Computed values

| Crystal | Symmetry | System | Functional | Remark | Result |
|---|---|---|---|---|---|
| baddeleyite-type HfO2 | - | carbon-for-oxygen substitution paired with a fluorine-for-oxygen substitution (CO–FO), charge 0, spin 1/2, on the O site with 4 Hf at a mean 2.20 Å and the O site with 3 Hf at a mean 2.08 Å, about C1 symmetry, nucleus: O with 3 Hf at 2.04 to 2.16 Å, 2.99 Å from the atom with the most spin | r²SCAN on HSE06 geometries | this charge is never the stable one; in a test radical the isotropic part was over 25% off the all-electron value | a_iso(¹⁷O) -6.73 MHz; b(¹⁷O) in A∥ = a + 2b -3.80 MHz |
| alpha-quartz O2Si | P3221, No. 154 | carbon-for-oxygen substitution paired with an interstitial copper atom (C_O–Cu_i), charge +1, spin 1, about C1 symmetry, nucleus: O with 2 Si at 1.64 to 1.68 Å and 1 Cu at 2.05 Å, 2.6 Å from the atom with the most spin | DFT-HSE06 | the ground state is unsure | a_iso(¹⁷O) -24.3 MHz; b(¹⁷O) in A∥ = a + 2b -6.11 MHz; Voronoi spin population of the atom 0.073 electrons; s-orbital spin population in the atom's PAW sphere 0.006 electrons; Np↑ − Np↓ in the atom's PAW sphere 0.060 electrons |
| wurtzite OZn | - | gallium-for-zinc substitution paired with the zinc vacancy (GaZn–VZn), charge +1, spin 1, about Cs symmetry, nucleus: O with 4 Zn at 1.96 to 1.98 Å, 3.02 Å from the atom with the most spin, mean of 2 alike | PBEsol on HSE06 geometries | - | a_iso(¹⁷O) -0.40 MHz; b(¹⁷O) in A∥ = a + 2b -3.10 MHz; ¹⁷O CQ -0.56 MHz; Voronoi spin population of the atom 0.042 electrons |
| sapphire (Al2O3) | - | fluorine-for-oxygen substitution paired with an interstitial hydrogen atom (F_O–H_i), charge +1, spin 1/2, about C1 symmetry, nucleus: O with 4 Al at 1.86 to 1.99 Å and 1 H at 1.99 Å, 1.99 Å from the atom with the most spin | r²SCAN on HSE06 geometries | this charge is never the stable one; in a test radical the isotropic part was over 25% off the all-electron value | a_iso(¹⁷O) -55.9 MHz; b(¹⁷O) in A∥ = a + 2b -13.2 MHz |
| GaInO4Zn | P2/m, No. 10 | fluorine-for-oxygen substitution paired with an interstitial fluorine atom (F_O–F_i), Ga and Zn ordered in rows, charge +2, spin 1, on the O site with 2 Ga and 2 Zn at a mean 1.99 Å, about C1 symmetry, nucleus: O with 1 Ga at 1.90 Å and 2 Zn at 2.00 Å, 6.61 Å from the atom with the most spin | PBEsol on HSE06 geometries | the defect's images may have set the spin's place | a_iso(¹⁷O) -20.8 MHz; b(¹⁷O) in A∥ = a + 2b -28.1 MHz; ¹⁷O CQ -4.66 MHz; Voronoi spin population of the atom 0.358 electrons |